First-principles data

Crystal & Space group & System & Method & Remark & Result \\
\hline
Ni$_{2}$CaSiAs & I4mm & - & r2SCAN & - & N(E) within ~0.2 eV of E$_{F}$ 0.609 states/eV per atom; direction-averaged Drude plasma frequency 4.368 eV; Drude ħω_p (ab-plane component) 4.144 eV; ħω_p,c 4.784 eV; direction-averaged ρλ 12.38 10⁻¹⁶ Ω m²; resistivity–mean free path product in the basal plane 12.79 10⁻¹⁶ Ω m² \\
Zn$_{2}$Mg$_{2}$SSe$_{3}$ & P3m1 & - & LDA & - & theoretical electronic band gap 1.4 eV \\
GaCu$_{4}$Fe$_{3}$ & P4/mmm & constrained to the Fe$_{3}$Co$_{4}$Ga lattice & r2SCAN & - & wavenumber of the lowest-lying optical phonon at the Brillouin zone centre (negative if imaginary) -40.11 1/cm \\
HgZnS2 & Pna21 & +2% biaxial strain in the (001) plane & DD-r²SCANH & - & theoretical minimum direct band gap 1.932 eV \\
Ni$_{2}$Fe$_{4}$Ti$_{5}$Hf & I4/mmm & - & r2SCAN & - & calculated density 7.874 g/cm3; mean nearest-neighbor separation 2.563 Å; cell length a 4.229 Å; cell length c 17.89 Å; average nearest-neighbor distance around Hf (CN = 8) 2.627 Å; average nearest-neighbor distance around Ti (CN = 8) 2.580 Å \\
CuY$_{2}$Te & R3m & - & r²SCAN+SOC & - & V/N 27 Å^3/atom \\
GaCa$_{3}$O & Pm-3m & (001) biaxial strain, ε = -1.6% & PBEsol & doubtful: the k-mesh, or the interpolation on it, may be too coarse & V/N 21 Å^3/atom \\
CsRbSe & P4/nmm & on the lattice of CsKSe & HSE06 & - & theoretical minimum direct band gap 2.885 eV \\